First-principles data

PBE predicts that YGaN₂ (No. 156) has an electron effective mass of 0.13 m0.